Calculated properties

With PET-OMAD-S (machine-learned potential), we obtain for Al2PdRh3Ta2 (space group I4mm) a shear sound speed (polycrystalline) of 2.888 km s⁻¹ and a Debye temperature derived from elastic moduli of 394.5 K.
Calculations on Ag2BaHfSSe3 (space group P1) with PET-OMat-S+D3(BJ) (machine-learned potential) yield a shear sound speed (polycrystalline) of 1.401 km s⁻¹ and a Debye temperature derived from elastic moduli of 156.8 K.
Calculations on Ag4Au2NbS8Ta (space group P-4m2) with GGA-PBEsol yield a shear sound speed (polycrystalline) of 1.729 km s⁻¹ and a Debye temperature derived from elastic moduli of 194.2 K.
With GGA-PBEsol, we obtain for Sr3CaRu4P4 (space group I4mm) a shear sound speed (polycrystalline) of 2.611 km s⁻¹ and a Debye temperature derived from elastic moduli of 302.6 K.
With GGA-PBEsol, we obtain for Li2Na2S3SeZr (space group P1) (remark: doubtful: it relaxed to a cell whose proportions differ from the given one's by over 8%) a shear sound speed (polycrystalline) of 1.720 km s⁻¹ and a Debye temperature derived from elastic moduli of 193.1 K.
With GGA-PBEsol, we obtain for Zn4Se3Te (space group Cm) a shear sound speed (polycrystalline) of 2.200 km s⁻¹ and a Debye temperature derived from elastic moduli of 254.9 K.
Calculations on AgCuGeHgS4 (space group I-4) with PET-OMat-S (machine-learned potential) yield a shear sound speed (polycrystalline) of 1.998 km s⁻¹ and a Debye temperature derived from elastic moduli of 238.4 K.
With GGA-PBEsol, we obtain for CaHP (space group Pnma) a shear sound speed (polycrystalline) of 3.539 km s⁻¹ and a Debye temperature derived from elastic moduli of 454.8 K.
With PET-OMat-S (machine-learned potential), we obtain for NaAg2BiBrCl5 (space group P1) a shear sound speed (polycrystalline) of 1.129 km s⁻¹ and a Debye temperature derived from elastic moduli of 124.7 K.
With GGA-PBEsol, we obtain for CoLu6O12 (space group R-3) a shear sound speed (polycrystalline) of 2.641 km s⁻¹ and a Debye temperature derived from elastic moduli of 384.2 K.
With PET-MAD-S 1.6 (machine-learned potential), we obtain for Ra3SrCa2Se3Te3 (space group Cm) a shear sound speed (polycrystalline) of 1.820 km s⁻¹ and a Debye temperature derived from elastic moduli of 181.2 K.
With GGA-PBEsol, we obtain for Fe8In (space group I4/mmm) a shear sound speed (polycrystalline) of 3.036 km s⁻¹ and a Debye temperature derived from elastic moduli of 440.5 K.
Calculations on ordered Ba0.5Sr0.5Mg (space group P4/mmm) with PET-OMAD-S (machine-learned potential) yield a shear sound speed (polycrystalline) of 1.847 km s⁻¹ and a Debye temperature derived from elastic moduli of 183.2 K.
With PET-MAD-S 1.6 (machine-learned potential), we obtain for CuSTeY (space group Cm) a shear sound speed (polycrystalline) of 2.380 km s⁻¹ and a Debye temperature derived from elastic moduli of 274.1 K.
Calculations on B3GaTi2 (space group Imm2) with GGA-PBEsol yield a shear sound speed (polycrystalline) of 5.394 km s⁻¹ and a Debye temperature derived from elastic moduli of 816.7 K.
Calculations on Sr2ThAg2S5 (space group C2/m) with SG4 yield a shear sound speed (polycrystalline) of 2.069 km s⁻¹ and a Debye temperature derived from elastic moduli of 241.2 K.
Calculations on Mg3Se2Te (space group Imm2) with AM05 yield a shear sound speed (polycrystalline) of 2.049 km s⁻¹ and a Debye temperature derived from elastic moduli of 223.9 K.
Calculations on Cu2Ta3TiV2 (space group Pmm2) with SevenNet-0 (machine-learned potential) yield a shear sound speed (polycrystalline) of 1.946 km s⁻¹ and a Debye temperature derived from elastic moduli of 262.4 K.
Calculations on AlAs2Ga2P (space group Cm) with GGA-PBEsol yield a shear sound speed (polycrystalline) of 3.184 km s⁻¹, a Debye temperature derived from elastic moduli of 376.4 K and a mh* (harmonic average over directions) of 0.191 m0.
Calculations on Br4Cl2LuRb3 (space group P-1) with GGA-PBEsol yield a shear sound speed (polycrystalline) of 1.202 km s⁻¹ and a Debye temperature derived from elastic moduli of 120.6 K.
Calculations on Ca4GeMn4Sn3 (space group I4mm) with GGA-PBEsol (remark: not the ground state) yield a shear sound speed (polycrystalline) of 2.306 km s⁻¹ and a Debye temperature derived from elastic moduli of 269.5 K.
With HSE06, we obtain for La2Rh (space group Pnnm) a shear sound speed (polycrystalline) of 1.581 km s⁻¹ and a Debye temperature derived from elastic moduli of 164.1 K.
With GGA-PBEsol, we obtain for MnSe4SnTl2 (space group I-42m) a shear sound speed (polycrystalline) of 1.408 km s⁻¹ and a Debye temperature derived from elastic moduli of 157.6 K.
Calculations on CuInNi2 (space group P4/mmm) with GGA-PBEsol yield a shear sound speed (polycrystalline) of 2.727 km s⁻¹ and a Debye temperature derived from elastic moduli of 388.7 K.
With PET-MAD-S 1.6 (machine-learned potential), we obtain for BiCd2Li4Mg2Sb3 (space group Fmm2) a shear sound speed (polycrystalline) of 2.329 km s⁻¹ and a Debye temperature derived from elastic moduli of 262.5 K.
With GGA-PBEsol, we obtain for Mg2O3SZr (space group Cm) a shear sound speed (polycrystalline) of 3.662 km s⁻¹ and a Debye temperature derived from elastic moduli of 495.4 K.
With PET-OMAD-S (machine-learned potential), we obtain for BiInNb6 (space group Pm-3) a shear sound speed (polycrystalline) of 2.185 km s⁻¹ and a Debye temperature derived from elastic moduli of 277.0 K.
Calculations on K2Mg2S4Sr (space group C2/m) with GGA-PBEsol yield a shear sound speed (polycrystalline) of 2.261 km s⁻¹ and a Debye temperature derived from elastic moduli of 252.4 K.
Calculations on AsGe2Mg2P3 (space group C2) with GGA-PBEsol yield a shear sound speed (polycrystalline) of 2.941 km s⁻¹ and a Debye temperature derived from elastic moduli of 346.4 K.
Calculations on Cd2As3P (space group C2) with GGA-PBEsol yield a shear sound speed (polycrystalline) of 1.990 km s⁻¹ and a Debye temperature derived from elastic moduli of 229.7 K.
With GGA-PBEsol, we obtain for S3Sc2SeZn (space group Cm) a shear sound speed (polycrystalline) of 1.655 km s⁻¹ and a Debye temperature derived from elastic moduli of 190.1 K.
Calculations on Br4InNa2Tl (space group P2/m) with N12 yield a shear sound speed (polycrystalline) of 1.330 km s⁻¹ and a Debye temperature derived from elastic moduli of 140.4 K.